a single gas-phase pair of neutral Se and Os atoms (lowest-energy spin-unrestricted solution found) was studied in scalar-relativistic Hartree-Fock (remark: unlike r2SCAN's), where its net number of unpaired electrons at 1.6 Å equals 2 and its net number of unpaired electrons at 1.8 Å equals 4.